Simulation summary

triclinic HgZnCd3STe4 (P1, No. 1) / r²SCANh (remark: doubtful: it includes the strain energy of another functional's geometry) / ΔH_mix relative to HgZn4STe4 (I-4) and HgCd4STe4 (I-4) 1.911 meV atom⁻¹
monoclinic HgZn2Cd2STe4 (C2, No. 5) / optB88-vdW (remark: doubtful: it includes the strain energy of another functional's geometry) / ΔH_mix relative to HgZn4STe4 (I-4) and HgCd4STe4 (I-4) 0.345 meV atom⁻¹